First-principles data

Compound  Symmetry  Theory  Result
Ba4AgIn  P4/mmm  r2SCAN  mean atoms-in-molecules (AIM) basin volume for Ba 44.4 Å³; mean atoms-in-molecules (AIM) basin volume for Ag 47.5 Å³; mean atoms-in-molecules (AIM) basin volume for In 54.3 Å³
MgMoN2  P63/mmc, No. 194  GW (G0W0@r2SCAN)  calculated minimum direct energy gap 2.24 eV; quasiparticle weight at the valence band maximum 0.76; quasi-particle pole strength at the conduction band bottom 0.76; calculated band gap with SOC 1.29 eV; calculated min. direct gap (incl. SOC) 2.18 eV